First-principles data

## free-standing HfO2 slab (parent phase: polar orthorhombic Pca21, orientation: (001), cation layers: 6), polar axis c, with 2 × (OH⁻ added on the positive face and H⁺ added on the negative face) per 26 Å² cell, faces named by its polarization as cut
HSE06 on r2SCAN+rVV10 geometries results
remark: not checked against measurements; the film left that phase as it relaxed, and what it became depends on the search; rough, as the bare film leaves this phase
reaction energy ΔE per +/− charge pair deposited on the surfaces of the adsorbate-free slab, with H2O as reactant (negative if downhill): -1.849 eV

## free-standing ZrO2 slab (parent phase: polar orthorhombic Pca21, orientation: (001), cation layers: 3), 2 adsorbed H2O per face in a 27 Å² cell, negative face given 1 H⁺ taken from the positive face, polar direction c
one-shot HSE06 on r2SCAN+rVV10 orbitals and geometries results
remark: not checked against measurements; rough, as the bare film leaves this phase
total adsorption energy E_ads of H2O per cell, referenced to the clean film (negative = exothermic): -4.531 eV

## (0001) slab in vacuum with 2 cation layers cleaved from bulk wurtzite GaN (space group P6_3mc), 3 H⁺ on the negative surface balanced by as many OH⁻ on the positive surface, adsorbed in a 35 Å² (2×2) cell
HSE06 on r2SCAN+rVV10 geometries results
remark: not checked against measurements; rough, as the bare film leaves this phase
reaction energy ΔE per +/− charge pair deposited on the surfaces of the adsorbate-free slab, with H2O as reactant (negative if downhill): -1.481 eV

## free-standing Hf0.5Zr0.5O2 slab (parent phase: polar orthorhombic Pca21, orientation: (011), cation layers: 8), polar along c, Hf and Zr ordered in alternate layers, positive face with 4 adsorbed H2O minus 1 H⁺, negative face with 4 adsorbed H2O plus 1 H⁺, all per 37 Å²
r2SCAN on r2SCAN+rVV10 geometries results
remark: not checked against measurements; rough, as the bare film leaves this phase
total adsorption energy E_ads of H2O per cell, referenced to the clean film (negative = exothermic): -8.703 eV

## (0001) slab in vacuum with 2 cation layers cleaved from bulk wurtzite ZnO (space group P6_3mc), 2×2 cell, with 1 × (O²⁻ added on the positive face and O²⁻ taken off on the negative face) per 36 Å² cell, faces named by its polarization as cut
LDA on r2SCAN+rVV10 geometries results
remark: not checked against measurements; the film left that phase as it relaxed, and what it became depends on the search; the phase may yet survive in DFT; rough, as the bare film leaves this phase
(E − E_bare)/N for N charge pairs placed on the film's surfaces: 0.106 eV